Simulation summary

Crystal & Symmetry & Method & Result \\
\hline
SrGeV$_2$O$_8$ & C2/m, #12 & r2SCAN shifted to the HSE06 gap & refractive index extrapolated to infinite wavelength 1.95; clamped-ion dielectric permittivity ε(∞) 3.79; RI at 589 nm 1.99; optical birefringence (λ → ∞) 0.084; Δn at 589 nm 0.088; Abbe coefficient 28 \\
Rb$_2$KZnCl$_5$ (rubidium potassium zinc chloride) & I4/mcm, #140 & r2SCAN+rVV10 shifted to the HSE06 gap & direct-transition absorption onset at α = 1 × 10⁴ cm⁻¹ 5.86 eV; theoretical offset of the absorption onset above the band gap 0.11 eV; direct-transition absorption onset at α = 10 × 10⁴ cm⁻¹ 6.92 eV; direct absorption coefficient at 589 nm 0.00 per μm; photovoltaic efficiency limit of a 0.5 μm film from direct optical transitions 0.0 % \\
ZrTi2SnC & P4/mmm & DFT (r2SCAN) & absolute value of the spin moment μ$_S$ at the Ti site (SOC included) 0.38 μ_B \\
LaFe2B6 & Immm & DFT (r2SCAN) & second-order elastic constant C$_{44}$ 203 GPa; second-order elastic constant C$_{55}$ 179 GPa; second-order elastic constant C$_{66}$ 184 GPa \\
Tl$_2$Hg$_2$ZrI$_6$ (thallium mercury zirconium iodide) & C2/m, #12 & r2SCAN+rVV10 & theoretical bandgap 1.37 eV \\
Sc-Co-Ru compound Sc$_5$CoRu$_4$ & P4/mmm, #123 & DFT (r2SCAN) & mean atoms-in-molecules (AIM) basin volume for Sc 10.2 Å^3; mean atoms-in-molecules (AIM) basin volume for Co 19.8 Å^3; mean atoms-in-molecules (AIM) basin volume for Ru 22.7 Å^3 \\
TlZnRuCl6 & P312 & r2SCAN+rVV10 & Cl quadrupolar coupling magnitude 27.2 MHz; highest-frequency Cl NQR line 15.3 MHz \\
Cu$_3$TiO$_4$ (copper titanium oxide) & P2/m, #10 & r2SCAN+U & bulk/shear modulus ratio 3.41; longitudinal elastic wave velocity (v$_l$) 6.05 km s⁻¹; transverse sound velocity 2.78 km s⁻¹; average sound speed v$_{avg}$ 3.13 km s⁻¹; θ$_D$ 414 K; κ$_{ph}$,min 1.3 W m⁻¹ K⁻¹ \\